* Sc4CdCu2Zn (R-3m), +1.5% biaxial strain in the (0001) plane, other dimensions held: r2SCAN calculated VBM–CBM gap 0.00 eV
* orthorhombic Mn$_{5}$Ni (Amm2, orthorhombic), uniaxially strained by +2% along [010]: PBEsol cell volume per atom 10.4 Å^3/atom
* tetragonal Co$_{4}$FeGa$_{3}$ (P4/mmm, tetragonal): PBEsol ΔE$_{f}$ -0.27 eV atom⁻¹
* B2 strontium telluride, at a pressure of 2 GPa: HSE06+BSE median photon energy hν for optical transitions 4.375 eV